Formula  Symmetry  Functional  Density of states within about 0.2 eV of the Fermi energy [states/eV per atom]
tetragonal PbGe7  I-42m  DFT-HSE06  0.006